Within RPBE, Ar located at the Σ7 (321)[-111] symmetrical tilt grain boundary in body-centred cubic Mo (1 solute atom per 0.93 nm²) (remark: the same calculation in r2SCAN missed its lab check) is found to have an energy change on moving the solute from a substitutional site in bulk Mo to the most stable segregation site of -2.01 eV.